Calculated properties

## tantalum pentoxide (space group Cmmm), Ti dopant on a Ta site (Ti(Ta)), 1-in-8 replacement
DFT-PBE results
remark: doubtful: the moment doesn't fit the electron count, so bands are partly filled on this k-mesh
net spin magnetization integrated over the cell: 0.508 Bohr magnetons
largest on-site spin moment: 0.061 Bohr magnetons

## HfTa2C3 (space group Immm)
DFT-PBE results
average distance from Hf to its 6 nearest neighbors: 2.279 angstrom

## ordered Sn0.375Ge0.625S0.5Se0.5 (space group Pm)
DFT (LDA) results
remark: doubtful: differences from other cells or methods may come from unequal k-meshes, smearings or other settings
average electron effective mass: 0.41 m_e

## LaLuO3 (space group Pnma)
DFT (LDA) results
mean atomic volume: 14 A^3/atom

## InAlSb2 (space group R3m), (11-20) surface, 4.5 Å film
DFT-PBE results
CBM depth below vacuum: 3.8 eV

## CuAl2O4 (space group Fd-3m)
optB86b-vdW results
remark: doubtful
N(E) within ~0.4 eV of EF: 0.452 states/eV per atom
spin polarization near EF: -75.65 %

## Sc2GaAlO6 (space group R3)
DFT-HSE06 results
remark: doubtful: it includes the strain energy of another functional's geometry
excess enthalpy over a mechanical mixture of R3 Ga3AlO6 and R3 Sc3AlO6: 6.321 meV atom⁻¹

## wurtzite boron arsenide (space group P6_3mc), Sn dopant on an As site (Sn(As)), -2% biaxial strain in the (0001) plane, 1/18 doping
DFT-PBEsol results
remark: doubtful: it includes the strain energy of another functional's geometry
substitution energy E_sub: 2.2 eV

## RuNi2AgAl4 (space group R-3m), Si substituting for Al (next to 1 Ag, 6 Al, 4 Ni and 3 Ru), 25% Si
DFT-PBEsol results
N(E) within ~0.4 eV of EF: 0.355 states/eV per atom

## HfZrSe4 (space group R-3m)
DFT-PBEsol results
mean atomic volume: 21 A^3/atom

## Mn2NiAg (space group P4/mmm)
DFT-PBE results
lattice parameter along the a axis: 2.871 angstrom
cell parameter along the c axis: 7.034 angstrom
calculated density: 7.916 g/cc
mean nearest-neighbour distance: 2.614 angstrom
shortest interatomic distance: 2.536 angstrom

## Ge2BiSbTe5 (space group Cm)
PBE+rVV10L results
remark: doubtful: it includes the strain energy of another functional's geometry
formation energy per atom: -0.1 eV/atom

## L1₁-ordered CuPt (11-20) surface, 8.1 Å thick film
MEAM (force field) results
surface energy γ: 2.0 J m⁻²

## Bi2Te2Se (space group R-3m), sheet, 1 layer
MS2 results
IP: 5.5 eV

## TaW2 (space group P-3m1), (10-10) surface, 11.8 Å film
DFT-PBE results
surface energy γ: 3.3 J m⁻²

## CoVSi (space group F-43m)
DFT-PBE results
remark: doubtful
mean electronic dielectric constant ε∞: 28.26